First-principles data

quartz (silicon dioxide) in P3221, #154, C-C pair (C_Si–C_Si), charge +1, spin 1/2, about C1 symmetry, nucleus: O with 2 Si at 1.60 to 1.61 Å, 2.6 Å from the atom with the most spin by PBEsol on HSE06 geometries => isotropic ¹⁷O hyperfine coupling a -7.91 MHz, axial ¹⁷O hyperfine coupling b (A∥ = a + 2b) -5.25 MHz, quadrupole coupling eQVzz/h of ¹⁷O -4.91 MHz, net spin on the atom (in its Voronoi cell) 0.030 electrons
monoclinic HfO2 in P21/c, S on O's site, charge +3, spin 1/2, on the O site with 3 Hf at a mean 2.08 Å, about C1 symmetry, nucleus: O with 4 Hf at 2.10 to 2.26 Å, 2.89 Å from the atom with the most spin by HSE06 (remark: this charge is never the stable one) => isotropic ¹⁷O hyperfine coupling a -5.14 MHz, axial ¹⁷O hyperfine coupling b (A∥ = a + 2b) -2.34 MHz, quadrupole coupling eQVzz/h of ¹⁷O -0.99 MHz, field-gradient asymmetry η 0.09, net spin on the atom (in its Voronoi cell) 0.015 electrons, net s spin on the atom (in its PAW sphere) 0.001 electrons